Compound  Symmetry  Functional  Median optical transition energy [eV]
chalcopyrite CuAlS2  I-42d  PBEsol  5.922
TlCdF3  Pm-3m  r²SCAN  8.218